{"formula": "RbScTe2", "sg": "R-3m", "xc": "WC", "CBM effective mass [mₑ]": 0.64}